{"formula": "Rh2FeIn", "sg": "P4/mmm, #123", "xc": "r²SCAN", "volume [Å³/atom]": 14.9}